First-principles data

[r2SCAN] tetragonal CrAl3 in I4/mmm: relative change in magnetic moment per unit volumetric strain, (dM/M)/(dV/V) = 1.41, hydrostatic bulk modulus = 101 GPa
[r2SCAN] Ta6SnSb in Pm-3, 121Sb Mössbauer spectrum: antimony isomer shift referenced to InSb = 3.73 mm/s, nuclear quadrupole coupling constant of antimony = 0.00 mm/s
[r2SCAN] Li3Pa2TiSe6 in C2/m: Pa-site μ_spin magnitude (incl. SOC) = 1.05 Bohr magnetons, Ti-site μ_spin magnitude (incl. SOC) = 1.35 Bohr magnetons
[r2SCAN+rVV10] triclinic IrV2S6 in P-1: effective hole mass for density of states calculations = 4.6 mₑ, valence band effective density of states Nv at 300 K = 2.5e+20 per cm³, ΔE to next VB (same spin) = 0.07 eV
[HSE06] monoclinic HgNp(PO4)2 in C2/m: calculated direct band gap = 4.01 eV
[r2SCAN] Y2Ti2Ge2C in I4/mmm: mean atoms-in-molecules (AIM) charge on Y = 1.62 e, mean atoms-in-molecules (AIM) charge on Ti = 1.42 e, mean atoms-in-molecules (AIM) charge on Ge = -2.01 e, mean atoms-in-molecules (AIM) charge on C = -2.07 e
[r2SCAN] orthorhombic Hf2Ti3In3 in Immm: C11 = 137 GPa, C12 = 87.3 GPa, C13 = 72.2 GPa, C22 = 140 GPa, C23 = 79.7 GPa, C33 = 165 GPa
[r2SCAN] monoclinic BaAg2CuF6 in P21/c: linear pressure coefficient of Eg = 1.5 meV/GPa, calculated derivative of the band gap with respect to ln V = -0.08 eV, relative change in magnetic moment per unit volumetric strain, (dM/M)/(dV/V) = 0.09, hydrostatic bulk modulus = 54.9 GPa
[r2SCAN] triclinic SrAlSi5O2N7 in P1: hole effective mass mh* at 14° to the [01−1] axis = 1.5 mₑ, hole effective mass mh* at 11° to the [1−1−1] axis = 1.7 mₑ, hole eff. mass (14° from a) = 5.5 mₑ
[r2SCAN+rVV10] monoclinic BiSb3Te6 in P21/m: Bader volume averaged over Bi sites = 28.8 Å³, Bader volume averaged over Sb sites = 26.7 Å³, Bader volume averaged over Te sites = 39.7 Å³
[r2SCAN+rVV10] Li2TlAlSe4 in I-4: me* (∥ ab) = 0.32 mₑ, electron effective mass along [001] = 0.57 mₑ
[r2SCAN] TaV2W2 in R-3m: imaginary part of the interband dielectric function at 0.5 eV = 105, imaginary part of the interband dielectric function at 0.75 eV = 84, imaginary part of the interband dielectric function at 1 eV = 40, imaginary part of the interband dielectric function at 1.25 eV = 29, imaginary part of the interband dielectric function at 1.5 eV = 29, imaginary part of the interband dielectric function at 2 eV = 26
[r2SCAN] hexagonal PrCdTl in P63/mmc: ħω_p = 3.43 eV, root-mean-square Fermi velocity = 5.00 ×10⁵ m/s, λ × ρ0 = 22.9 ×10⁻¹⁶ Ω m², ωp,min = 3.39 eV, highest plasma frequency ωp in any direction = 3.45 eV, product of resistivity and electron mean free path along the most favourable axis = 20.2 ×10⁻¹⁶ Ω m²
[r2SCAN] orthorhombic Y4SnAsS2 in Imma: principal EFG component Vzz at the Sn site = 2.70 ×10²¹ V/m², EFG asymmetry (Sn) = 0.11, principal EFG component Vzz at the As site = -2.16 ×10²¹ V/m², EFG asymmetry (As) = 0.59, unsigned quadrupole coupling constant (QCC) of As = 16.2 MHz, highest As NQR frequency = 8.57 MHz
[r2SCAN+U] BaCoRhO6 in P1: unsigned quadrupole coupling constant (QCC) of Co = 129 MHz, highest Co NQR frequency = 27.6 MHz, principal EFG component Vzz at the Rh site = 4.79 ×10²¹ V/m², EFG asymmetry (Rh) = 0.38
[r2SCAN+rVV10 shifted to the HSE06 gap] C8H13N2O5P in Pc: long-wavelength limit of the optical refractive index n∞ = 1.66, optical dielectric constant = 2.76, index of refraction n for 589 nm light = 1.69, birefringence Δn at long wavelengths = 0.106, birefringence at a wavelength of 589 nm = 0.119, Abbe number (νd) = 35